non-crystalline In–Ga–Zn oxide with [In]:[Ga]:[Zn] = 1:1:2, 90 O atoms, melt-quench model no. 3, without defects by r2SCAN meta-GGA (remark: not checked against measurements; a learned potential made the glass) => mean initial-state O 1s binding-energy shift (of the 7 bonded to 2 Ga and 1 Zn, relative to the mean of all) 0.11 eV, mean initial-state O 1s binding-energy shift (of the 3 bonded to 2 Ga and 2 Zn, relative to the mean of all) 0.47 eV, mean initial-state O 1s binding-energy shift (of the 6 bonded to 1 Ga and 2 Zn, relative to the mean of all) -0.44 eV, mean initial-state O 1s binding-energy shift (of the 10 bonded to 1 Ga and 3 Zn, relative to the mean of all) 0.15 eV, mean initial-state O 1s binding-energy shift (of the 5 bonded to 2 In and 1 Ga, relative to the mean of all) 0.07 eV, mean initial-state O 1s binding-energy shift (of the 7 bonded to 2 In, 1 Ga and 1 Zn, relative to the mean of all) 0.02 eV
gas-phase dissociative electron attachment e⁻ + APTES → CH3CH2OSi(CH2CH2CH2)(OCH2CH3)2 + NH2⁻, parent molecule: (3-aminopropyl)triethoxysilane by r2SCAN-D4//ωB97X-D3(BJ) (remark: not checked against measurements) => thermochemical threshold energy at 0 K 2.75 eV
ZnInGaO4 in R3m, P on O's site, ordered model, (3 Ga + 1 Zn)-coordinated O site, charge -1, no free-carrier scattering, 1e20 defects/cm³, averaged over directions by PBEsol (partly with r2SCAN force constants) + T-matrix and Boltzmann transport (remark: the same calculation in r2SCAN missed its lab check on dopants that give free carriers; the defect's scattering is probably a little low; the real, disordered material conducts heat much less well; probably a little high, from the phonon mesh) => reduction of the lattice thermal conductivity at 300 K 31 %, added thermal resistivity at 300 K 20 m K/kW
SiI2N(CH3)2(ads) → SiIN(CH3)2(ads) + I(ads) on hexagonal MoSi2(10-11) (Si termination) by optB88-vdW//rev-vdW-DF2 (remark: the same calculation in rev-vdW-DF2 missed its lab check) => activation barrier from the adsorbed reactant 0.02 eV
SiCl2F2(ads) → SiCl2F(ads) + F(ads) on NiSi(111) with mixed Ni/Si termination by harmonic transition-state theory on r2SCAN+rVV10//rev-vdW-DF2 (remark: the same calculation in rev-vdW-DF2 missed its lab check on barriers; the saddle is mainly another motion than the bond's breaking) => log10 of the forward rate constant in s⁻¹ (200 °C) 3.4, log10 of the forward rate constant in s⁻¹ (300 °C) 4.9, log10 of the forward rate constant in s⁻¹ (400 °C) 5.9, log10 of the backward rate constant in s⁻¹ (300 °C, per site at unit coverages) -6.4, log10 of the reaction probability per collision from the gas (300 °C) -8.3
amorphous HfO2 with 6.7 F per nm², inhibitor layer of aniline (bound by aniline → aniline*), 1.19 nm² cell, 0.8 molecules per nm² by r2SCAN+rVV10 (remark: one patch of a glass that a learned potential made; the slab has a lower form) => mean length of the N-Hf bonds to the surface 2.37 Å, mean Bader charge of a molecule's largest adsorbed fragment 0.12 e, change in the cell's dipole moment from the uninhibited surface (positive if its positive end points outward) 0.32 e Å
gas-phase dissociative ionization e⁻ + SbH2(NMe2) → SbH(NMe2) + H⁺ + 2 e⁻ by r2SCAN-D4//ωB97X-D3(BJ) (remark: not checked against measurements) => thermochemical threshold energy at 0 K 16.14 eV
elementary step CHC(O)CF(O)O* + * → CHC(O)CFO* + O* on Cu(111) by harmonic transition-state theory on RPBE//rev-vdW-DF2 => log10 of the forward rate constant in s⁻¹ (200 °C) 10.9, log10 of the forward rate constant in s⁻¹ (300 °C) 11.3, log10 of the forward rate constant in s⁻¹ (400 °C) 11.6, log10 of the backward rate constant in s⁻¹ (300 °C, per site at unit coverages) 2.9
non-crystalline In–Ga–Zn oxide with [In]:[Ga]:[Zn] = 2:2:1, O atom (bonded to 2 In and 1 Zn; 3.69 Å from the defect) at interstitial H (charge +1; as a hydroxyl; nearest metals Zn at 2.4 Å, Zn at 2.4 Å, In at 2.7 Å, In at 3.4 Å and Ga at 3.5 Å) by r2SCAN meta-GGA (remark: not checked against measurements; a learned potential made the glass; without the cell's charged background, about 0.2 eV higher per unit of positive charge; with the core hole its sign may differ) => initial-state O 1s binding-energy shift (relative to its element's mean in the defect-free film) -0.12 eV, initial-state O 1s binding-energy shift (relative to the same atom without the defect) -0.03 eV
Re2Al in I4/mmm, V_{Re} by RPBE (remark: the same calculation in r2SCAN missed its lab check on diffusion in compounds; the path's top is no true saddle, so the barrier is a little low) => migration barrier (in the basal plane) 1.92 eV, activation energy of diffusion, formation plus migration (in the basal plane, stoichiometric crystal at 300 °C) 4.34 eV, migration barrier (along c) 3.51 eV, activation energy of diffusion, formation plus migration (along c, stoichiometric crystal at 300 °C) 5.93 eV
fluorinated (111) face of bixbyite-structured Y2O3 carrying 3.1 bridging fluorine atoms per square nanometer, surface F atom (bonded to 3 Y; 0.2 Å below the surface's top heavy atom; one of 3 alike) by HSE06 ΔSCF on r2SCAN+rVV10 geometries (remark: its lab check passed, but had no case like this) => core-level F 1s binding energy (from the vacuum level, calibrated to one measured line) 689.97 eV
polar orthorhombic (Pca21) ZrO2 with Nb on 3.12% of the cation sites and N on 1.56% of the anion sites, stress-free, one quasi-random Zr31NbO63N cell, uniform polarization reversal with oxygen crossing the cation planes, through Pbcm by DFT-LDA (remark: not checked against measurements) => switching barrier 128.6 meV per formula unit, energy of the reversed state relative to the start, with the dopants left in place 3.3 meV per formula unit, spontaneous polarization (half the charge switched along c) 65.9 μC/cm²
(001) silicon with HfO2 over a nitrogen-containing SiO2 interlayer, Si atom (bonded to 3 O at 1.61 to 1.63 Å and 1 N at 1.67 Å; 2.2 Å into the amorphous SiO2 from the Si/SiO2 interface at the channel's upper face) in a stack by HSE06 hybrid DFT (remark: one small model of the interface) => intrinsic-atomic-orbital (IAO) charge of Si (ground state) 1.72 e
non-crystalline In–Ga–Zn oxide with [In]:[Ga]:[Zn] = 1:4:1, O atom (bonded to 1 In, 2 Ga and 1 Zn; 3.27 Å from the defect) at an O vacancy (charge +2; the missing O was bonded to 1 In and 2 Ga; nearest metals Ga at 1.7 Å, Ga at 2.1 Å, In at 2.8 Å, Zn at 3.0 Å and Ga at 3.4 Å) by r2SCAN meta-GGA (remark: such values missed their lab check; a learned potential made the glass; the sign means little, as η is near 1) => quadrupole coupling C_Q of ¹⁷O -2.37 MHz, field-gradient asymmetry η 0.96
aqueous [Al(NCS)(H2O)5]²⁺, octahedral, singlet, ligand bound by 1 N; ligand, in any protonation state: thiocyanate by B3LYP-D4/C-PCM with no outer waters => bond length from Al to the ligand's N 1.874 Å, shortest bond length from Al to water 1.914 Å, longest bond length from Al to water 1.934 Å
gallium-doped wurtzite Al0.75Sc0.25N (8.33% of cation sites), (0001) layer biaxially strained by 0%, one Al32Sc12Ga4N48 quasirandom cell, no configurational averaging by r2SCAN meta-GGA (remark: the same calculation in r2SCAN+rVV10 missed its lab check) => electromechanical coupling kt² 13.3 %
gaseous IrCp(CO)(PMe3), name: carbonyl(cyclopentadienyl)(trimethylphosphine)iridium by B2GP-PLYP-D3(BJ)//ωB97X-D3(BJ) (remark: not checked against measurements) => vertical ionization energy 6.66 eV, adiabatic ionization energy 6.44 eV
NH2NH adsorbed on Ru(0001) precovered with 1.3 dmbd per nm², 1.59 nm² cell, dmbd: 2,3-dimethylbutadiene by optB88-vdW//rev-vdW-DF2 (remark: the same calculation in rev-vdW-DF2 missed its lab check on clean surfaces; the clean surface's cell may differ in width) => change in adsorption energy from the clean surface (positive if weaker) 0.30 eV
L12 Al3Sc Σ5 (210)[001] symmetric tilt boundary with W replacing Al, 0.89 solute atoms/nm² by r2SCAN meta-GGA (remark: not checked against measurements) => segregation energy from the same sort of site in bulk Al3Sc (negative if bound) (most stable site) -0.85 eV
BCl2 on Rh(111) by optB88-vdW//rev-vdW-DF2 (remark: the same calculation in rev-vdW-DF2 missed its lab check) => formation energy (against HCl(g), BH3(g) and H2(g)) -3.21 eV
β-Si3N4(0001) surface with 6.0 NH2 groups and 6.0 NH groups per nm², etch step (*N)2(*NH)Hf(NH2) + HF(g) + H2O(g) → (*N)2(*NH)HfF + H2O(g) + NH3(g) (HF replacing NH2, with H2O as the proton's relay; Hf in place of the reacting Si atom; the site also has a dative bond to *NH), 1.50 nm² supercell by HSE06-D3(BJ)//r2SCAN+rVV10 => calculated gap of the thin slab with its surface states (before the step) 4.13 eV, highest occupied level of the slab (before the step, relative to vacuum) -4.86 eV, lowest unoccupied level of the slab (before the step, relative to vacuum) -0.73 eV, calculated gap of the thin slab with its surface states (after the step, with any gaseous product gone) 4.33 eV, highest occupied level of the slab (after the step, with any gaseous product gone, relative to vacuum) -5.13 eV, lowest unoccupied level of the slab (after the step, with any gaseous product gone, relative to vacuum) -0.80 eV
the gas-phase dissociative electron attachment e⁻ + SiH(SH) → Si(SH) + H⁻ by r2SCAN-D4//ωB97X-D3(BJ) (remark: not checked against measurements) => thermochemical threshold energy at 0 K 2.37 eV
diffusion of the Al vacancy along the metastable form of the Σ5 (310)[001] symmetric tilt grain boundary in θ-CuAl2 by RPBE (remark: not checked against measurements; metastable, as the host can rebuild around the defect) => segregation energy from the same defect in bulk CuAl2 (negative if bound) -0.93 eV
bare W(110), tetrakis(dimethylamido)hafnium adsorbed on a full inhibitor layer of methanethiol (bound by MeSH → CH3S* + ½ H2; 8.1 per nm²), less one molecule per cell,, 1.48 nm² cell by transition-state theory on rev-vdW-DF2//r2SCAN+rVV10 (remark: not checked against measurements; the reference layer relaxed to a lower form; with estimated vibrations) => log10 of the rate constant of molecular desorption in s⁻¹ (150 °C) 12.5